Computed values

lone Ru adatom on the Ga-alloyed Mo(110) surface, with Ga in 25% of top-layer sites | transition-state theory on r2SCAN+rVV10 (remark: not checked against measurements; the added element's arrangement is assumed; the prefactor is assumed, and may be tenfold off) | exchange rate per path with a surface atom at 25 °C 0.0013 s⁻¹ | exchange rate per path with a surface atom at 100 °C 1.3 s⁻¹ | exchange rate per path with a surface atom at 250 °C 3800 s⁻¹ | exchange rate per path with a surface atom at 400 °C 320000 s⁻¹
lone Ru adatom on the Ga-alloyed Co(0001) surface, with Ga in 25% of top-layer sites | transition-state theory on r2SCAN+rVV10 with RPBE's prefactor (remark: not checked against measurements; the added element's arrangement is assumed; the prefactor is assumed, and may be tenfold off) | exchange rate per path with a surface atom at 25 °C 2e-09 s⁻¹ | exchange rate per path with a surface atom at 100 °C 3.1e-05 s⁻¹ | exchange rate per path with a surface atom at 250 °C 1.9 s⁻¹ | exchange rate per path with a surface atom at 400 °C 850 s⁻¹
individual ruthenium atom adsorbed on the (100) surface of copper under an equibiaxial compressive strain of 3% | transition-state theory on RPBE with r2SCAN+rVV10's prefactor (remark: not checked against measurements; the prefactor is assumed, and may be tenfold off) | exchange rate per path with a surface atom at 25 °C 6.8 s⁻¹ | exchange rate per path with a surface atom at 100 °C 1600 s⁻¹ | exchange rate per path with a surface atom at 250 °C 760000 s⁻¹ | exchange rate per path with a surface atom at 400 °C 2.4e+07 s⁻¹
isolated Cu adatom on Cu-doped W(110) (25% substitution in the first layer) | transition-state theory on RPBE with r2SCAN+rVV10's prefactor (remark: not checked against measurements; the added element's arrangement is assumed; the prefactor is assumed, and may be tenfold off) | exchange rate per path with a surface atom at 25 °C 22 s⁻¹ | exchange rate per path with a surface atom at 100 °C 3700 s⁻¹ | exchange rate per path with a surface atom at 250 °C 1.3e+06 s⁻¹ | exchange rate per path with a surface atom at 400 °C 3.2e+07 s⁻¹
lone Mo adatom on the Sn-alloyed Ru(0001) surface, with Sn in 25% of top-layer sites | transition-state theory on PBEsol (remark: not checked against measurements; the added element's arrangement is assumed; the prefactor is assumed, and may be tenfold off) | exchange rate per path with a surface atom at 25 °C 1.9e-21 s⁻¹ | exchange rate per path with a surface atom at 100 °C 8.9e-15 s⁻¹ | exchange rate per path with a surface atom at 250 °C 3.7e-07 s⁻¹ | exchange rate per path with a surface atom at 400 °C 0.0061 s⁻¹
single Cu adatom on a pseudomorphic Cu bilayer on the Ir(111) surface | transition-state theory on r2SCAN+rVV10 (remark: not checked against measurements; the program warned about an electronic state; the added element's arrangement is assumed; the prefactor is assumed, and may be tenfold off) | exchange rate per path with a surface atom at 25 °C 280000 s⁻¹ | exchange rate per path with a surface atom at 100 °C 6.7e+06 s⁻¹ | exchange rate per path with a surface atom at 250 °C 2.6e+08 s⁻¹ | exchange rate per path with a surface atom at 400 °C 2e+09 s⁻¹
a single W adatom on Pt(111) | transition-state theory on RPBE with r2SCAN+rVV10's prefactor (remark: the same calculation in r2SCAN+rVV10 missed its lab check on barriers; the prefactor is assumed, and may be tenfold off) | exchange rate per path with a surface atom at 25 °C 0.012 s⁻¹ | exchange rate per path with a surface atom at 100 °C 10 s⁻¹ | exchange rate per path with a surface atom at 250 °C 22000 s⁻¹ | exchange rate per path with a surface atom at 400 °C 1.6e+06 s⁻¹
lone Ru adatom on the Sn-alloyed Ta(110) surface, with Sn in 25% of top-layer sites | transition-state theory on r2SCAN+rVV10 (remark: not checked against measurements; the added element's arrangement is assumed; the prefactor is assumed, and may be tenfold off) | exchange rate per path with a surface atom at 25 °C 0.00028 s⁻¹ | exchange rate per path with a surface atom at 100 °C 0.45 s⁻¹ | exchange rate per path with a surface atom at 250 °C 2000 s⁻¹ | exchange rate per path with a surface atom at 400 °C 210000 s⁻¹
lone rhodium adatom on Rh(100) | transition-state theory on PBEsol with r2SCAN+rVV10's prefactor (remark: the same calculation in r2SCAN+rVV10 missed its lab check on barriers; the prefactor is assumed, and may be tenfold off) | exchange rate per path with a surface atom at 25 °C 1e-10 s⁻¹ | exchange rate per path with a surface atom at 100 °C 3.3e-06 s⁻¹ | exchange rate per path with a surface atom at 250 °C 0.45 s⁻¹ | exchange rate per path with a surface atom at 400 °C 320 s⁻¹
single Al adatom on Al(111) with 25% of the surface-layer atoms replaced by In | transition-state theory on RPBE with r2SCAN+rVV10's prefactor (remark: not checked against measurements; the added element's arrangement is assumed; the prefactor is assumed, and may be tenfold off) | exchange rate per path with a surface atom at 25 °C 2800 s⁻¹ | exchange rate per path with a surface atom at 100 °C 170000 s⁻¹ | exchange rate per path with a surface atom at 250 °C 1.9e+07 s⁻¹ | exchange rate per path with a surface atom at 400 °C 2.6e+08 s⁻¹